First-principles data

Q: What does rev-vdW-DF2 give for a 4-layer stack of WS2 in AbA BcB CaC AbA stacking (sites lettered from the bottom, anions in capitals) (remark: not checked against measurements)?
A: The vdW gap d_vdW between layers 1 and 2 from the bottom (atomic plane to atomic plane) is 3.051 angstrom, the vdW gap d_vdW between layers 2 and 3 from the bottom (atomic plane to atomic plane) is 3.050 angstrom and the vdW gap d_vdW between layers 3 and 4 from the bottom (atomic plane to atomic plane) is 3.051 angstrom.

Task: estimate the LDA result for a 4-layer stack of BN in Ab Ca Ab Bc stacking (sites lettered from the bottom, anions in capitals) (remark: not checked against measurements).
Answer: vdW gap d_vdW between layers 1 and 2 from the bottom (atomic plane to atomic plane) 3.225 angstrom, vdW gap d_vdW between layers 2 and 3 from the bottom (atomic plane to atomic plane) 3.230 angstrom and vdW gap d_vdW between layers 3 and 4 from the bottom (atomic plane to atomic plane) 3.229 angstrom

Q: What does optB86b-vdW give for 5-layer WSe2 with AbA BcB AbA CaC AcA stacking (anion positions in capital letters, lowest atomic plane first) (remark: not checked against measurements)?
A: The vdW gap d_vdW between layers 1 and 2 from the bottom (atomic plane to atomic plane) is 3.197 angstrom, the vdW gap d_vdW between layers 2 and 3 from the bottom (atomic plane to atomic plane) is 3.197 angstrom, the vdW gap d_vdW between layers 3 and 4 from the bottom (atomic plane to atomic plane) is 3.198 angstrom and the vdW gap d_vdW between layers 4 and 5 from the bottom (atomic plane to atomic plane) is 3.188 angstrom.